Computed values

| formula | space group | case | functional | remark | result | lab value |
|---|---|---|---|---|---|---|
| BaFe2S3 | Cmcm | (110) surface, 20.3 Å film | PBE | doubtful | γ$_{surf}$ 0.32 J/m² | - |
| cadmium telluride(110) slab | - | film 6.9 angstroms in thickness | PBE0@PBE | - | ionization potential 6.06 eV | ionisation energy = 5.78 eV ((110) face, photothreshold) |
| monoclinic MgZn$_{3}$S$_{4}$ | Pm | As on the S site (site 1 of 4), 1 in every 16 substituted | PBEsol | - | net μ$_{spin}$ per cell 0.999 Bohr magnetons; maximum atom-resolved spin moment 0.278 Bohr magnetons | - |
| trigonal SnSi$_{5}$C$_{6}$ | P3m1 | P on the Si site (site 5 of 5), 1 in every 15 substituted | RPBE | doubtful: it includes the strain energy of another functional's geometry | ΔE$_{sub}$ 2.24 eV | - |
| Ga$_{8}$Se$_{5}$S$_{3}$ | - | sheet | HSE06@PBE | doubtful | ionization potential 6.45 eV | - |
| monoclinic GeSi$_{2}$(001) slab | C2/m | H-terminated 3.8 Å slab | PBE | - | film thickness t between the outermost non-hydrogen atom centers 2.808 Å; shortest distance between non-H atoms 2.358 Å | - |
| hexagonal molybdenum diboride | P6$_{3}$/mmc | C on the B site (site 2 of 3), 12.5% C doping | RPBE | - | density of states within about 0.4 eV of the Fermi energy 0.418 states/eV per atom | - |
| BiSbSeTe$_{2}$ | - | Si on the Sb site in a sheet, 1 in every 4 substituted | BLYP+D3 | doubtful: the moment doesn't fit the electron count, so bands are partly filled on this k-mesh | net μ$_{spin}$ per cell 0.782 Bohr magnetons; maximum atom-resolved spin moment 0.147 Bohr magnetons | - |